When an O atom (bonded to 1 In and 2 Zn; 3.04 Å from the defect) at an O vacancy (charge +2; the missing O was bonded to 2 In and 2 Zn; nearest metals Zn at 2.1 Å, In at 2.3 Å, In at 2.3 Å, Zn at 2.4 Å and Zn at 3.5 Å) in amorphous multicomponent oxide with In, Ga and Zn cations in a mole ratio of 2:1:3 is calculated with LAK on r2SCAN geometries (remark: such values missed their lab check; a learned potential made the glass), the quadrupole coupling C_Q of ¹⁷O is 4.86 MHz.

We ran HSE on vanadium (V, which isn't a vacancy) on Si's site next to interstitial H in 4H-SiC (space group P63mc) (in its lowest form at each charge) (remark: not checked against measurements) and found that its change in formation energy at a hydrostatic volume change of -1.5% (charge +2, Fermi level at the valence band top) is 145 meV, its change in formation energy at a hydrostatic volume change of +1.5% (charge +2, Fermi level at the valence band top) is -140 meV, its change in formation energy at -2% biaxial strain in the (001) plane (charge +2, Fermi level at the valence band top) is 551 meV, its change in formation energy at +2% biaxial strain in the (001) plane (charge +2, Fermi level at the valence band top) is -173 meV, its change in formation energy at -1% strain under uniaxial stress along [100] in the most favourable orientation (charge +2, Fermi level at the valence band top) is 206 meV and its change in formation energy at +1% strain under uniaxial stress along [100] in the most favourable orientation (charge +2, Fermi level at the valence band top) is -4 meV.